Calculated properties

Compound  Symmetry  Method  Remark  Result
Cs₂GaH₄F  P4/mmm  r2SCAN+D3(BJ)  -  harmonic mean of the directional hole effective masses 0.796 m₀
Na2MnSnSe4  I-4  PET-OMat-S+D3(BJ) (machine-learned potential)  doubtful: it relaxed to a cell whose proportions differ from the given one's by over 8%  cell volume per atom 27.1 Å3/atom